DFT results

Cu2GaAlS4 in I-4 by LC-ωPBE -> calculated lowest direct band-gap energy E$_{dir}$ 7.603 eV
eta-AuSn$_{4}$ in Ccce, uniaxial strain ε = +2.4% along [100] by r2SCAN -> largest Au–ligand distance in the first coordination shell 2.909 Å, mean lateral strain ε$_{lat}$ -0.882 %
InAlN2 in Pca21, on the lattice of GaAlN2 by LDA -> harmonic average of the effective mass of holes over crystal directions 0.688 m_0
CuCoO$_{2}$ in P$\bar{1}$, at the lattice parameters of CuMnO$_{2}$ by PBEsol -> calculated band gap E$_{g}$ 0.00 eV